Computed values

| crystal | symmetry | system | method | remark | result |
|---|---|---|---|---|---|
| In7N2P2Sb3 | R3m | - | DFT-r2SCAN | - | formation energy 0.03 eV per atom |
| In2Ni3Sn3 | R-3m | - | DFT-HSE06 | - | bulk modulus 81 GPa |
| C2H18CdN2O12S2 | P-1 | biaxially strained by +1.6% in the (001) plane | rVV10 | doubtful: the cell isn't fully relaxed | hole mass (harmonic mean over directions) 4.443 m_e; energy relative to the unstrained cell 0.989 meV/atom; mean in-plane stress, positive in tension 1.109 GPa |
| IrLa3Mg3Pd2 | P-62m | - | DFT-HSE06 | doubtful: it includes the strain energy of another functional's geometry | formation energy -0.72 eV per atom |